Computed values

PBEsol on r²SCAN+rVV10 geometries run on a free-standing (100) film of 6 cation layers cut from polar orthorhombic (Pca21) ZrO2, polar axis c, 1×2 cell, bare, doped with 1 Hf for Zr per 51 Å² cell, dopants in the outermost cation layer (remark: not checked against measurements; the doped film is only metastable) finished: solution energy (taking up monoclinic HfO2 and giving off monoclinic ZrO2) = 0.098 eV per Hf, change on doping in the vacuum-level step (face near the dopants minus far face) = 0.04 eV